Calculated properties

(11-20) Mg2Ti4CN surface [P-3m1], 4.6 Å film
functional: DFT (r2SCAN)
electronic density of states near the Fermi level (within about 0.2 eV): 0.892 states/eV per atom